orthorhombic AlLuO3 in Imma, #74, valence-band holes | r²SCAN+SOC | thermoelectric power (TEP) at 900 K with doping of 1e+18 per cubic centimetre: 827 μV/K | thermoelectric power (TEP) at 900 K with doping of 1e+19 per cubic centimetre: 628 μV/K | thermoelectric power (TEP) at 900 K with doping of 1e+20 per cubic centimetre: 431 μV/K | thermoelectric power (TEP) at 900 K with doping of 1e+21 per cubic centimetre: 239 μV/K
monoclinic SnCu2BaS4 in C2, #5, electrons as charge carriers | r²SCAN+SOC | thermoelectric power (TEP) at 900 K with doping of 1e+18 per cubic centimetre: -513 μV/K | thermoelectric power (TEP) at 900 K with doping of 1e+19 per cubic centimetre: -320 μV/K | thermoelectric power (TEP) at 900 K with doping of 1e+20 per cubic centimetre: -148 μV/K | thermoelectric power (TEP) at 900 K with doping of 1e+21 per cubic centimetre: -55 μV/K